* a C dangling bond (backed by three Si) near the interface of SiO2 on 4H-SiC(1-100), 1.4 Å into the 4H-SiC from interface 2: HISS (remark: one site in one model; one charge is only metastable; the same calculation in HSE06 failed its lab check) transition level above valence band of 4H-SiC (+1/0) -0.13 eV